{"compound": "SbAsO4", "space_group": "#88", "method": "rev-vdW-DF2", "electron effective mass [electron masses]": 0.60}
{"compound": "MgBeZnTe3", "space_group": "P3m1", "method": "DFT (LDA)", "electron effective mass [electron masses]": 0.13}
{"compound": "BeAl2SiN4", "space_group": "#121", "method": "AM05", "electron effective mass [electron masses]": 0.37}
{"compound": "LaScSe3", "space_group": "#62", "method": "DFT-PBEsol", "remark": "doubtful", "electron effective mass [electron masses]": 0.80}
{"compound": "AgBeAs", "space_group": "#194", "method": "DFT-r2SCAN", "electron effective mass [electron masses]": 0.19}
{"compound": "TiN2O6F2", "space_group": "P-3", "method": "DFT-r2SCAN", "remark": "doubtful", "electron effective mass [electron masses]": 5.30}
{"compound": "Rb3In2I5", "space_group": "#12", "method": "DFT-r2SCAN", "electron effective mass [electron masses]": 0.66}
{"compound": "Cd3HgZn2Te6", "space_group": "#8", "method": "HISS", "electron effective mass [electron masses]": 0.10}
{"compound": "YLiSe2", "space_group": "#164", "method": "DFT (LDA)", "electron effective mass [electron masses]": 0.47}
{"compound": "AlAsO4", "space_group": "#63", "method": "DFT-r2SCAN", "electron effective mass [electron masses]": 0.41}
{"compound": "SnSi5", "space_group": "#44", "method": "LAK", "remark": "doubtful", "electron effective mass [electron masses]": 0.28}
{"compound": "Ga2AlAsSb2", "space_group": "Imm2", "method": "TASK", "remark": "doubtful", "electron effective mass [electron masses]": 0.24}
{"compound": "ordered SrAs0.25P2.75", "space_group": "#1", "method": "TM", "remark": "doubtful", "electron effective mass [electron masses]": 0.54}
{"compound": "Rb2PdF3Br", "space_group": "#38", "method": "DFT-r2SCAN", "remark": "doubtful", "electron effective mass [electron masses]": 1.56}
{"compound": "LiNbIrGa", "space_group": "#216", "method": "DFT-r2SCAN", "electron effective mass [electron masses]": 0.30}
{"compound": "Sr2SnF8", "space_group": "C2/m", "method": "MS-B86bl", "electron effective mass [electron masses]": 0.85}